According to r2SCAN+rVV10, the reaction Mn(CO)* + 2 Cl* → Mn vacancy + MnCl2(CO)(g) at a top Mn atom (originally bonded to 5 Cl) on (10-14) MnCl2 (cell area 1.58 nm²) (remark: not checked against measurements) has a desorption energy of the etching product of 2.84 eV.

According to rev-vdW-DF2, subsurface interstitial N under the Mo(111) surface (1.9 N atoms/nm², most stable site up to 2.15 Å deep) (remark: this method missed its lab check on pure metals) has an E_abs(N) vs. NH3(g) − 3/2 H2(g) (exothermic if < 0) of 0.89 eV and an energy referenced to nitrogen adsorbed on the surface of 1.63 eV.

According to optB88-vdW//rev-vdW-DF2, surface decomposition of CH3C(O)CHC(CH2)O* to CH3CCHC(CH2)O* + O* on the Al termination of θ-CuAl2(001) (remark: the same calculation in rev-vdW-DF2 missed its lab check) has an Ea from the adsorbed reactant of 0.19 eV.

According to optB88-vdW//rev-vdW-DF2, Cr3Si-type Mo3Si has a ΔEf of -0.2 eV atom⁻¹. In the lab, it shows a formation enthalpy of -125.2 kJ/mol (single crystal, 298 K).

At the r2SCAN with HSE06 band edges level, a La-on-Si substitution in alpha-Si3N4 (6c Wyckoff site, 4-fold coordinated by nitrogen at 1.74 Å on average, optimal growth conditions for incorporation, lanthanum and silicon chemical potentials of -3.27 and -1.6 eV relative to the pure elements) (remark: not converged with the cell's size; an unsure finite-size correction; not checked against measurements) shows a charge-state +3 formation energy (EF at the VB maximum) of 4.20 eV.

According to transition-state theory on rev-vdW-DF2//r2SCAN+rVV10, the reaction EtOH → OEt* + H* (by O-H scission; EtOH = ethanol) on amorphous HfO2 film surface with an areal OH density of 6.7/nm² (1.19 nm² periodic slab, gas held at 10 Pa) (remark: this method missed its lab check on sticking probabilities; one patch of a glass that a learned potential made; the product can fall back, so it assumes a further step that takes 1 s; with estimated vibrations) has a log₁₀ of the net reaction rate per surface site (s⁻¹) at 150 °C, side reactions ignored of -3.1, a log₁₀ of the net reaction rate per surface site (s⁻¹) at 250 °C, side reactions ignored of -5.1, a log₁₀ of the net reaction rate per surface site (s⁻¹) at 350 °C, side reactions ignored of -6.5 and a log₁₀ of the net reaction rate per surface site (s⁻¹) at 450 °C, side reactions ignored of -7.4.

According to PBEsol on HSE06 geometries, O in an interstitial position paired with Zn on a lattice site in diamond cubic Si (charge -1, spin 1/2, about Cs symmetry, nucleus: Si with 4 Si at 2.32 to 2.37 Å, 2.32 Å from the atom with the most spin, mean of 2 alike) has a Voronoi spin population of the atom of 0.028 electrons.

According to DFT-r2SCAN, vacant O site near the boundary between non-crystalline Al2O3 and non-crystalline InGaZnO4 (d = 3.9 Å from interface 2 into a-InGaZnO4, first shell 3 Ga / 1 Zn, EF = EV (a-InGaZnO4), μ ref. O2 molecule) (remark: one site in one model; an unsure charge correction; not checked against measurements) has an E_f (q = +1) of 2.42 eV.

At the r2SCAN+rVV10 level, the band of the Si-Cl stretch of Cl bonded to Si (mixed with the skeletal bend at SiH bonded to Cl and two O; one mode per cell) at the reacting site after the step O-SiHCl2* + H2O → O-SiHCl(OH)* + HCl (earlier: SiHCl3 binds at O-H and loses Cl as HCl) on amorphous SiO2 with 4.1 OH per nm² (1.5 nm² cell) (remark: one small patch, and a learned potential made the glass; the product may have lower forms; less sure, as it couples to atoms that were held) shows a share of the assigned vibration in the band of 68 %.

According to a mean-field microkinetic model on r2SCAN+rVV10//rev-vdW-DF2 (worse than guessing on published processes), Ru thermal ALD on Ru(10-15) with Ru(TMM)(CO)3 as the precursor and HCOOH as the co-reactant (doses: 10 Pa for 2 s then 100 Pa for 10 s, with 5 s purges, tmm: trimethylenemethane) (remark: this model missed its lab check; every site acts as a step edge in the model; the precursor already loosens a ligand as it lands; the model has no sink for the precursor's carbon, so any that stays limits growth; self-limited growth, with solid C favoured) has a net growth per cycle of ruthenium at a deposition temperature of 400 °C of 0.20 atoms/nm².

At the RPBE//rev-vdW-DF2 level, Al(CH3)2(ads) on Al3Ta(110) with Al termination (remark: the same calculation in rev-vdW-DF2 missed its lab check) shows a formation energy (reference species: Al(s), CH4(g), H2(g)) of 1.28 eV.

At the HISS level, oxygen vacancy in amorphous In–Zn–O (In:Zn = 1:2) (156-atom supercell, sample 6) (remark: a learned potential made the glass; not checked against measurements) shows a defect level +2/0 below EC (positive = below the CBM), with each charge state at its minimum-energy site of -0.08 eV.

According to DD-RSH-CAM, C on N's site in wurtzite AlN (space group P63mc) has a nearest-neighbour C–N distance, charge state +5 of 1.18 Å, a C dopant offset from the lattice site at q = +5 of 2.02 Å, a nearest-neighbour C–N distance, charge state +4 of 1.26 Å, a C dopant offset from the lattice site at q = +4 of 1.80 Å, a nearest-neighbour C–N distance, charge state +3 of 1.38 Å and a C dopant offset from the lattice site at q = +3 of 0.90 Å.

At the r2SCAN with semicore states level, an O atom (bonded to 3 In at 2.06 to 2.13 Å) in am-InGaZnO4 (quenched sample no. 7, free of defects) (remark: such values missed their lab check; a learned potential made the glass; the sign means little, as η is near 1) shows a NQCC C_Q for ¹⁷O of 4.79 MHz.

At the DFT-r2SCAN level, Se_N at the (10-10) IDB* inversion domain boundary in hexagonal GaN (space group P6_3mc) (defect charge of +1) (remark: not checked against measurements) shows a segregation energy at the site closest to the fault plane (negative = bound) of 0.066 eV and a segregation energy at the lowest-energy site near the fault (negative = bound) of -0.080 eV.

At the DFT-r2SCAN level, Mg on Cu's site at the top of the slip by 1/6[11-2] on (111) in Cu (space group Fm-3m) shows a Bader charge on Mg at the site closest to the fault plane of 1.59 e, a distance between magnesium and its closest atom, for Mg on the site nearest the fault plane of 2.532 Å, a Q_Bader(Mg), far from the fault of 1.59 e, a nearest-neighbor distance of Mg far from the fault of 2.574 Å and a V_rel (far from the fault) of 5.4 Å³.

At the a collision-limit estimate on ωB97M-V//PBE0-D3(BJ) with Lindemann falloff level, the gas-phase reaction SiHCl3 → SiHCl2 + Cl (remark: not checked against measurements) shows a decadic logarithm of the maximum rate coefficient in s⁻¹ at 300 °C in 100 Pa of N2 of -26.5.

At the r2SCAN+rVV10 level, the reaction Al-O + HBr → Al-Br + H-O of one molecule with one Al-O bond in Al2O3 in non-crystalline form (at one 1.72 Å bond picked for a low product, with the attacked Al bonded to 4 O, and the leaving O to 3 Al at angles of 127° and 148° to the bond, in the product) (remark: a learned potential made the glass; other bonds change too; the molecule falls apart with no barrier; the attacked bond doesn't fully break) shows a separation between the Al under attack and the departing O of 1.75 Å, a distance between the attacked Al and the Br of the molecule of 2.78 Å, a separation between the incoming molecule's Br and the transferred H of 3.07 Å and a distance between the leaving-group oxygen and the transferring hydrogen of 0.97 Å.

According to r2SCAN-D4//ωB97X-D3(BJ), the gas-phase dissociative electron attachment e⁻ + SnClI3 → SnI3⁻ + Cl (remark: not checked against measurements) has a reaction threshold energy from thermochemistry at 0 K of -0.47 eV.

At the B2GP-PLYP-D3(BJ)//ωB97X-D3(BJ) level, the gas-phase dissociative electron attachment e⁻ + SnH2(OH) → SnH2⁻ + OH (remark: not checked against measurements) shows a reaction threshold energy from thermochemistry at 0 K of 1.60 eV.

According to optB88-vdW//rev-vdW-DF2, SiHF3(ads) on NbSi2(10-12) with Si termination (remark: the same calculation in rev-vdW-DF2 missed its lab check on binding energies; some starts fell apart, so it may be short-lived) has a free energy of adsorption with harmonic vibrational contributions at 200 °C and 10 Pa of 0.79 eV, a free energy of adsorption with harmonic vibrational contributions at 300 °C and 10 Pa of 1.01 eV and a free energy of adsorption with harmonic vibrational contributions at 400 °C and 10 Pa of 1.22 eV.

According to optB88-vdW//rev-vdW-DF2, SiClI3 adsorbed on the Si-terminated HfSi(210) surface (b < c < a) (remark: the same calculation in rev-vdW-DF2 missed its lab check; an adsorbate has partly split; a pose with a barely broken bond is lower; some starts fell apart, so it may be short-lived) has an adsorption energy, with more negative values meaning stronger binding of -3.12 eV and an E_f (vs. HCl(g), SiH4(g), HI(g), H2(g)) of -5.96 eV.

According to one-shot HSE06 on r2SCAN+rVV10 orbitals and geometries, a free-standing (001) slab of polar orthorhombic (Pca21) ZrO2 with 8 cation layers (polarization along c, 1 OH⁻ adsorbed on the positive surface and 1 H⁺ on the negative surface per 27 Å² cell) (remark: not checked against measurements; sensitive to the arrangement of H; the k-mesh can miss a band edge) has an electron affinity from the bulk CBM at the positive polar surface of 1.97 eV and a χ (bulk CBM, P⁻ surface) of 1.84 eV.

At the scalar-relativistic MP2 level, a pair of neutral H and W atoms in vacuum (vs. Ecm, classical scattering on the repulsive part of V(r), lowest state found) (remark: not checked against measurements; less sure, as one determinant describes the pair poorly) shows a momentum transfer cross-section σmt at a collision energy of 300 eV of 0.579 Å², a momentum transfer cross-section σmt at a collision energy of 1000 eV of 0.225 Å² and a momentum transfer cross-section σmt at a collision energy of 3000 eV of 0.0833 Å².

According to RPBE//rev-vdW-DF2, an adlayer of Me-amd on Al/Co-terminated CoAl(110) (1.6 nm² cell, Me-amd: N,N'-dimethylacetamidinate) (remark: not checked against measurements) has an average formation energy ΔE_form per adsorbed species at 0.6 adsorbates/nm², with gaseous CH4, NH3 and H2 as references of 4.87 eV, an average formation energy ΔE_form per adsorbed species at 1.9 adsorbates/nm², with gaseous CH4, NH3 and H2 as references of 5.01 eV, an average formation energy ΔE_form per adsorbed species at 2.5 adsorbates/nm², with gaseous CH4, NH3 and H2 as references of 5.11 eV, an average formation energy ΔE_form per adsorbed species at 3.1 adsorbates/nm², with gaseous CH4, NH3 and H2 as references of 5.46 eV and an average formation energy ΔE_form per adsorbed species at 3.8 adsorbates/nm², with gaseous CH4, NH3 and H2 as references of 5.93 eV.

At the a collision-limit estimate on ωB97M(2)//PBE0-D3(BJ) level, the gas-phase reaction BCpCl2 → BCl2 + Cp (remark: not checked against measurements) shows a log₁₀ of the upper-bound high-pressure-limit rate coefficient in s⁻¹ at 200 °C of -21.0, a log₁₀ of the upper-bound high-pressure-limit rate coefficient in s⁻¹ at 300 °C of -13.9 and a log₁₀ of the upper-bound high-pressure-limit rate coefficient in s⁻¹ at 400 °C of -9.0.

At the DFT-r2SCAN level, the 90° Shockley partial in InP (space group F-43m) (Burgers vector 1/6⟨112⟩, line along ⟨110⟩, glide plane (111), core structure: glide set, with the single-period reconstruction, dipole array with cores 20 Å apart) (remark: the same calculation in HSE06 missed its lab check) shows a highest occupied electronic state of the two cores, referenced to the bulk valence band edge (bulk Eg = 1.03 eV) of 0.55 eV and an energy of the lowest empty state with respect to the top of the bulk valence band, taken over both cores, at a bulk energy gap of 1.03 eV of 0.88 eV.

At the LAK on r2SCAN geometries level, an O atom (bonded to 3 In and 1 Zn; 3.65 Å from the defect) at an O vacancy holding one H (charge -1; as H on metal; the missing O was bonded to 4 In; nearest metals In at 1.9 Å, In at 2.1 Å, In at 2.3 Å, In at 2.6 Å and Zn at 3.1 Å) in indium zinc oxide (amorphous, 1 In per 1 Zn) (remark: such values missed their lab check; a learned potential made the glass; it may ionize in a larger cell; metals trap two of the electrons, and in HSE06 such forms are almost never as stable as charge +1) shows a NQCC C_Q for ¹⁷O of 3.26 MHz.

According to DFT-PBEsol, tetragonal (P42/nmc) ZrO2 with La on 6.25% of the cation sites and Ta on 6.25% of the cation sites (clamped to the polar phase's (001) plane at -2% biaxial strain, in its own lowest orientation, one quasi-random Zr28La2Ta2O64 cell) (remark: the same calculation in r2SCAN+rVV10 missed its lab check) has a ⟨ε^S⟩, static relative permittivity of 49.1, a static dielectric constant ε33 along the film normal (fixed strain, 4-fold axis along the normal) of 25.2, a minimum principal static dielectric constant (clamped, constant strain) of 24.9, a second-largest principal static permittivity at constant strain of 52.0 and a largest principal static εr at constant strain of 70.5.

At the HSE06 ΔSCF on r2SCAN geometries level, H in an interstitial position paired with H in an interstitial position in tetragonal HfSiO4 (space group I4_1/amd) (charge 0, atom: O with 1 Si at 1.62 Å and 2 Hf at 2.21 to 2.28 Å, 1.9 Å from the defect) (remark: such values missed their lab check) shows an O 1s core-level shift relative to the perfect crystal of -0.38 eV.

At the RPBE on r2SCAN+rVV10 geometries level, the short-circuited TiN(111)/wz-Al0.67Sc0.33N(0001)/TiN(111) heterostructure with each electrode terminated by its Ti plane (8 cation planes thick, ordered alloy with zigzag chains of the rarer cation, rock-salt TiN strained to fit the film, abrupt single-domain model, with 1 N added for each outermost cation at its top interface) (remark: not checked against measurements; the electrode is strained by up to 5.6%; an electrode reconstructed) shows an average electron barrier of the two contacts, poled up minus poled down of -0.48 eV and an energy difference between the two polarisation directions (upward minus downward) of -2.05 J m-2.

According to r2SCAN+rVV10, one Sn atom on free-standing monolayer h-BN with a single B vacancy (where it lands, in a periodic sheet of 71 atoms) has an energy of the highest occupied state referenced to the atom-side vacuum level of -5.74 eV and an absolute LUMO level on the vacuum scale, atom side of -4.63 eV.